Calculated properties

## O interstitial at SiO2/polar Al0.25Ga0.75N interfaces, 0.5 Å into the amorphous SiO2 from interface 2, the N face, (000-1), of Al0.25Ga0.75N against SiO2, bonded to 2 Si at charge 0, bonded to 1 Ga + 1 Si at charge -2
TASK results
remark: one site in one model; the defect moves or rebonds away from this site; not converged with the cell's size; an unsure charge correction; its depth differs with its charge; the same calculation in HSE06 missed its lab check
(0/-2) charge transition level above the VBM of Al0.25Ga0.75N: 1.62 eV